DFT results

1. tetragonal SnIn2MgP4 (I-42m): r2SCAN+rVV10 volumetric mass density 4.10 g/cm³, energy above the convex hull of competing phases 0 meV atom⁻¹, E_coh 3.47 eV/atom
2. monoclinic Cd4CuO5 (C2/m): r2SCAN+U bulk modulus 139 GPa